The band of the O-H stretch of weakly hydrogen-bonded OH bonded to Si (the higher in wavenumber of 2 such; 2 modes per cell) at the reacting site before the step O-SiMe3* + AlMe3 → O-AlMe2* + SiMe4 (earlier: SiMe3(NMe2) binds at O-H and loses NMe2 as HNMe2) on α-cristobalite SiO2(101) with 4.9 single silanols per nm² (1.6 nm² cell) was studied in r2SCAN+rVV10 (remark: not checked against measurements), where its per-cell infrared absorption intensity for light polarized normal to the surface equals 2.1 km/mol.